Simulation summary

monoclinic AgPt(SO4)2 [C2/m]
functional: r2SCAN
K/μ: 2.35
longitudinal acoustic velocity: 3.88 km s⁻¹
transverse sound velocity: 2.02 km s⁻¹
average speed of sound: 2.26 km s⁻¹
characteristic Debye temperature Θ: 285 K
κ_ph,min: 0.79 W/m-K

Sc6Rh5 [Immm]
functional: r2SCAN
remark: metallic, and in good metals electrons carry most of the heat
K/μ: 2.55
longitudinal acoustic velocity: 5.36 km s⁻¹
transverse sound velocity: 2.72 km s⁻¹
average speed of sound: 3.05 km s⁻¹
characteristic Debye temperature Θ: 347 K
κ_ph,min: 0.88 W/m-K

LaMn4Si2 [P42/mnm]
functional: r2SCAN
remark: metallic, and in good metals electrons carry most of the heat
K/μ: 1.26
longitudinal acoustic velocity: 5.40 km s⁻¹
transverse sound velocity: 3.36 km s⁻¹
average speed of sound: 3.70 km s⁻¹
characteristic Debye temperature Θ: 425 K
κ_ph,min: 1.0 W/m-K

monoclinic C6H4Br2 [P2_1/c]
functional: r2SCAN+rVV10
K/μ: 2.11
longitudinal acoustic velocity: 2.71 km s⁻¹
transverse sound velocity: 1.46 km s⁻¹
average speed of sound: 1.63 km s⁻¹
characteristic Debye temperature Θ: 205 K
κ_ph,min: 0.56 W/m-K

hexagonal TaCrSi [P-62m]
functional: r2SCAN
remark: metallic, and in good metals electrons carry most of the heat
K/μ: 1.75
longitudinal acoustic velocity: 6.34 km s⁻¹
transverse sound velocity: 3.61 km s⁻¹
average speed of sound: 4.01 km s⁻¹
characteristic Debye temperature Θ: 499 K
κ_ph,min: 1.3 W/m-K

monoclinic LaErS3 [P2_1/m]
functional: r2SCAN
K/μ: 2.07
longitudinal acoustic velocity: 4.81 km s⁻¹
transverse sound velocity: 2.60 km s⁻¹
average speed of sound: 2.90 km s⁻¹
characteristic Debye temperature Θ: 302 K
κ_ph,min: 0.68 W/m-K

cubic ScIrZn4 [F-43m]
functional: r2SCAN
K/μ: 1.60
longitudinal acoustic velocity: 5.28 km s⁻¹
transverse sound velocity: 3.08 km s⁻¹
average speed of sound: 3.42 km s⁻¹
characteristic Debye temperature Θ: 420 K
κ_ph,min: 1.1 W/m-K

orthorhombic Mg5Pt6Sn [Cmmm]
functional: r2SCAN
remark: metallic, and in good metals electrons carry most of the heat
K/μ: 2.08
longitudinal acoustic velocity: 4.39 km s⁻¹
transverse sound velocity: 2.37 km s⁻¹
average speed of sound: 2.65 km s⁻¹
characteristic Debye temperature Θ: 314 K
κ_ph,min: 0.81 W/m-K

tetragonal Ba2Au3Sn4Sb [P-4m2]
functional: r2SCAN
remark: metallic, and in good metals electrons carry most of the heat
K/μ: 2.94
longitudinal acoustic velocity: 3.12 km s⁻¹
transverse sound velocity: 1.51 km s⁻¹
average speed of sound: 1.70 km s⁻¹
characteristic Debye temperature Θ: 167 K
κ_ph,min: 0.37 W/m-K

orthorhombic MgHg2Se2S [Cmc2_1]
functional: r2SCAN+rVV10
K/μ: 3.84
longitudinal acoustic velocity: 3.40 km s⁻¹
transverse sound velocity: 1.49 km s⁻¹
average speed of sound: 1.69 km s⁻¹
characteristic Debye temperature Θ: 168 K
κ_ph,min: 0.40 W/m-K

tetragonal NiSb2O6 [P4_2/mnm]
functional: r2SCAN+U
K/μ: 1.96
longitudinal acoustic velocity: 7.18 km s⁻¹
transverse sound velocity: 3.95 km s⁻¹
average speed of sound: 4.41 km s⁻¹
characteristic Debye temperature Θ: 587 K
κ_ph,min: 1.7 W/m-K

cubic Ti4Ir7Ge6 [Im-3m]
functional: r2SCAN
remark: metallic, and in good metals electrons carry most of the heat
K/μ: 2.29
longitudinal acoustic velocity: 5.24 km s⁻¹
transverse sound velocity: 2.75 km s⁻¹
average speed of sound: 3.07 km s⁻¹
characteristic Debye temperature Θ: 370 K
κ_ph,min: 0.97 W/m-K

tetragonal Ba2TaNb4O9 [P4/mmm]
functional: r2SCAN
remark: metallic, and in good metals electrons carry most of the heat
K/μ: 1.65
longitudinal acoustic velocity: 6.82 km s⁻¹
transverse sound velocity: 3.95 km s⁻¹
average speed of sound: 4.38 km s⁻¹
characteristic Debye temperature Θ: 550 K
κ_ph,min: 1.5 W/m-K

monoclinic Fe5Co4Ge [C2/m]
functional: r2SCAN
remark: metallic, and in good metals electrons carry most of the heat
K/μ: 1.70
longitudinal acoustic velocity: 6.25 km s⁻¹
transverse sound velocity: 3.59 km s⁻¹
average speed of sound: 3.99 km s⁻¹
characteristic Debye temperature Θ: 526 K
κ_ph,min: 1.5 W/m-K

Ba2Fe3HP6O22 [P-1]
functional: r2SCAN+U
K/μ: 1.86
longitudinal acoustic velocity: 5.91 km s⁻¹
transverse sound velocity: 3.31 km s⁻¹
average speed of sound: 3.68 km s⁻¹
characteristic Debye temperature Θ: 468 K
κ_ph,min: 1.3 W/m-K

monoclinic Sr2EuRuO6 [P2_1/c]
functional: r2SCAN
K/μ: 2.36
longitudinal acoustic velocity: 5.96 km s⁻¹
transverse sound velocity: 3.10 km s⁻¹
average speed of sound: 3.47 km s⁻¹
characteristic Debye temperature Θ: 429 K
κ_ph,min: 1.2 W/m-K